Calculated properties

Crystal	Space group	System	Functional	Remark	Result
In2SeS	R3m, rhombohedral	atomically thin sheet, 1L	PBE+D3(BJ)	-	hole effective mass m_h* harmonically averaged over directions 3.999 m0
W	Im-3m	(110) surface, 6.7 Å film	DFT (PBEsol)	-	D(E) averaged from about 0.2 eV below to about 0.2 eV above E_F 0.888 states/eV per atom
Al3GaInAs5	Imm2, orthorhombic	(100) surface plane, 8.1 Å thin film	PBE+D3(BJ)	-	theoretical lowest direct band-gap energy E_dir 1.257 eV
Cu3InO2	R-3m, rhombohedral	-	DFT (PBEsol)	doubtful	lattice parameter along the a axis 5.745 Å
Zr2Hf2C3N	R-3m, rhombohedral	V_C⁰ (next to 3 Hf and 3 Zr), 32-site supercell, all Δμ = 0 relative to the elemental phases	MS2	doubtful: it includes the strain energy of another functional's geometry	ΔE_f 2.0 eV
AlGaInP3	P3m1, trigonal	Zn_Ga (site 1 of 2), 1 in every 6 substituted	MACE-MPA-0+D3(BJ) (machine-learned potential)	-	energy of substitution 0.5 eV
C40 NbSi2	P6222	(0001) surface, 8.8 Å film	DFT (PBEsol)	-	D(E) averaged from about 0.2 eV below to about 0.2 eV above E_F 0.766 states/eV per atom
B2PN	Cm, monoclinic	-	GFN1-xTB (tight binding)	-	volume 9 Å3/atom
AlGaInAs3	Imm2, orthorhombic	V_As⁰ (next to 2 Al and 2 In), 30-site supercell, all Δμ = 0 relative to the elemental phases	SevenNet-0 (machine-learned potential)	-	ΔE_f 2.2 eV
V3CN2	P-3m1, trigonal	(10-10) surface plane, 7.6 Å thin film	DFT (PBE)	-	theoretical bandgap energy 0.0 eV
Pb4S2SeTe	R3m	-	r2SCAN0	-	theoretical lowest direct band-gap energy E_dir 1.720 eV
Al2Ga2In2Sb5As	Cm, monoclinic	dopants close together	DFT (PBEsol)	doubtful	E_int of the pair (< 0 for attraction) -0.220 eV
Rb2KAsClF5	I4mm	-	DFT (PBEsol)	doubtful: the cell and its end members may not have kept one structure	mixing energy relative to Rb2KAsF6 and Rb2KAsCl6 in the Fm-3m structure -24.72 meV per atom
rock-salt HfN	-	-	vdW-DF-C09	doubtful	D(E) averaged from about 0.4 eV below to about 0.4 eV above E_F 0.275 states/eV per atom
SbGaSe2Te	R3m	sheet, 2 layers	revPBE+D3(BJ)	doubtful	vacuum work function 4.1 eV
InAl3N4	C2/m, monoclinic	-	DFT (PBEsol)	-	volume 10 Å3/atom